gaseous XeF4, name: xenon tetrafluoride by binary-encounter-Bethe (BEB) theory on G0W0 levels//ωB97X-D3(BJ) (remark: not checked against measurements) → Maxwellian electron-impact ionization rate coefficient at Te = 2 eV 3.2e-17 m³/s, Maxwellian electron-impact ionization rate coefficient at Te = 3 eV 4.9e-16 m³/s, Maxwellian electron-impact ionization rate coefficient at Te = 5 eV 5.3e-15 m³/s, Maxwellian electron-impact ionization rate coefficient at Te = 10 eV 4e-14 m³/s
gaseous Mn(CO)4, name: tetracarbonylmanganese by binary-encounter-Bethe (BEB) theory on G0W0 levels//ωB97X-D3(BJ) (remark: not checked against measurements; a ground state's spin is unsure) → Maxwellian electron-impact ionization rate coefficient at Te = 2 eV 7.6e-16 m³/s, Maxwellian electron-impact ionization rate coefficient at Te = 3 eV 4.1e-15 m³/s, Maxwellian electron-impact ionization rate coefficient at Te = 5 eV 2.1e-14 m³/s, Maxwellian electron-impact ionization rate coefficient at Te = 10 eV 1e-13 m³/s
gaseous Si(nPr)Cl2, name: dichloro(propyl)silicon by binary-encounter-Bethe (BEB) theory on G0W0 levels//ωB97X-D3(BJ) (remark: not checked against measurements) → Maxwellian electron-impact ionization rate coefficient at Te = 2 eV 4.3e-16 m³/s, Maxwellian electron-impact ionization rate coefficient at Te = 3 eV 3.7e-15 m³/s, Maxwellian electron-impact ionization rate coefficient at Te = 5 eV 2.5e-14 m³/s, Maxwellian electron-impact ionization rate coefficient at Te = 10 eV 1.3e-13 m³/s
gaseous Ge(dmae)2, name: bis(2-dimethylaminoethoxo)germanium by binary-encounter-Bethe (BEB) theory on Hartree-Fock orbitals with an ωB97M-V threshold (remark: not checked against measurements) → Maxwellian electron-impact ionization rate coefficient at Te = 2 eV 1.1e-15 m³/s, Maxwellian electron-impact ionization rate coefficient at Te = 3 eV 6.9e-15 m³/s, Maxwellian electron-impact ionization rate coefficient at Te = 5 eV 4e-14 m³/s, Maxwellian electron-impact ionization rate coefficient at Te = 10 eV 2.1e-13 m³/s
gaseous ScMe2, name: dimethylscandium by binary-encounter-Bethe (BEB) theory on G0W0 levels//ωB97X-D3(BJ) (remark: not checked against measurements) → Maxwellian electron-impact ionization rate coefficient at Te = 2 eV 1.3e-15 m³/s, Maxwellian electron-impact ionization rate coefficient at Te = 3 eV 6.2e-15 m³/s, Maxwellian electron-impact ionization rate coefficient at Te = 5 eV 2.7e-14 m³/s, Maxwellian electron-impact ionization rate coefficient at Te = 10 eV 1.1e-13 m³/s
gaseous CHF2CHF2, name: 1,1,2,2-tetrafluoroethane by binary-encounter-Bethe (BEB) theory on G0W0 levels//ωB97X-D3(BJ) (remark: not checked against measurements) → Maxwellian electron-impact ionization rate coefficient at Te = 2 eV 2.1e-17 m³/s, Maxwellian electron-impact ionization rate coefficient at Te = 3 eV 3.5e-16 m³/s, Maxwellian electron-impact ionization rate coefficient at Te = 5 eV 4.1e-15 m³/s, Maxwellian electron-impact ionization rate coefficient at Te = 10 eV 3.4e-14 m³/s
gaseous WOCl4(thf), name: tetrachlorooxo(tetrahydrofuran)tungsten by binary-encounter-Bethe (BEB) theory on G0W0 levels//ωB97X-D3(BJ) (remark: not checked against measurements) → Maxwellian electron-impact ionization rate coefficient at Te = 2 eV 5.6e-16 m³/s, Maxwellian electron-impact ionization rate coefficient at Te = 3 eV 5.4e-15 m³/s, Maxwellian electron-impact ionization rate coefficient at Te = 5 eV 3.9e-14 m³/s, Maxwellian electron-impact ionization rate coefficient at Te = 10 eV 2.2e-13 m³/s
gaseous Zn(MeCp), name: (methylcyclopentadienyl)zinc by binary-encounter-Bethe (BEB) theory on G0W0 levels//ωB97X-D3(BJ) (remark: not checked against measurements) → Maxwellian electron-impact ionization rate coefficient at Te = 2 eV 1.1e-15 m³/s, Maxwellian electron-impact ionization rate coefficient at Te = 3 eV 6.1e-15 m³/s, Maxwellian electron-impact ionization rate coefficient at Te = 5 eV 3.1e-14 m³/s, Maxwellian electron-impact ionization rate coefficient at Te = 10 eV 1.4e-13 m³/s